Calculated properties

r²SCAN+rVV10 run on one Nb atom on free-standing graphene with a trivacancy, where it lands finished: Bader charge of Nb = 1.74 e, Hirshfeld moment of Nb = 0.85 μB, net spin moment = 1 μB, shortest Nb-C distance = 2.03 Å
r²SCAN (VASP) run on cubic Al3Sc (space group Pm-3m, no. 221), Nb solute atom at an Al lattice site, coherent TB on (111),, mirror-related twin domains finished: Bader charge of Nb (on the site nearest the fault plane) = -0.5 e, shortest Nb-Al distance (on the site nearest the fault plane) = 2.797 Å, displacement of Nb off its site (on the site nearest the fault plane) = 0.22 Å, Bader charge of Nb (far from the fault) = -0.4 e, shortest Nb-Al distance (far from the fault) = 2.826 Å, displacement of Nb off its site (far from the fault) = 0.00 Å
r²SCAN run on hexagonal Ru (space group P63/mmc, no. 194), niobium on a ruthenium site at an I1-type (0001) stacking fault finished: Bader charge of Nb (on the site nearest the fault plane) = 1.30 e, distance from Nb to its nearest atom (on the site nearest the fault plane) = 2.698 Å, Bader charge of Nb (far from the fault) = 1.31 e, distance from Nb to its nearest atom (far from the fault) = 2.668 Å, relaxation volume (far from the fault) = 4.0 Å³
r²SCAN run on cubic Au (space group Fm-3m, no. 225), Au-site Nb at the (111) ISF finished: Bader charge of Nb (on the site nearest the fault plane) = 1.58 e, distance from Nb to its nearest atom (on the site nearest the fault plane) = 2.88 Å, Bader charge of Nb (far from the fault) = 1.57 e, distance from Nb to its nearest atom (far from the fault) = 2.88 Å, relaxation volume (far from the fault) = 0.3 Å³
r²SCAN+rVV10 run on one niobium atom on an unsupported, defect-free monolayer of 1T-ZrS2, at the relaxed adatom position finished: Bader charge of Nb = 1.14 e, Hirshfeld moment of Nb = 0.57 μB, net spin moment = 1 μB, shortest Nb-S distance = 2.35 Å, shortest Nb-Zr distance = 3.03 Å
r²SCAN run on excess Nb atom in non-crystalline W2N, geometry-optimized from the largest cavities, site average (remark: a learned potential made the glass) finished: Bader charge of Nb (at the easiest hop's saddle) = 1.44 e, Bader volume of Nb (at the easiest hop's saddle) = 13.1 Å³, magnetic moment of Nb (at the easiest hop's saddle) = 0.0 μB, distance from Nb to its nearest atom (at the easiest hop's saddle) = 2.06 Å
r²SCAN+rVV10 run on single Nb atom on suspended single-layer 1T-PtS2 with one V_S in the top face, relaxed adsorption geometry, approach from above finished: Bader charge of Nb = 1.40 e, Hirshfeld moment of Nb = 0.98 μB, net spin moment = 1 μB, shortest Nb-Pt distance = 2.45 Å
rev-vdW-DF2 run on one Nb atom on a free-standing trigonal-prismatic (1H) NbS2 monolayer lacking one S atom in the upper face and the S atom directly beneath it, at the relaxed adatom position finished: Bader charge of Nb = 0.65 e, Hirshfeld moment of Nb = 0.00 μB, net spin moment = 0 μB, shortest Nb-S distance = 2.43 Å, shortest Nb-Nb distance = 2.51 Å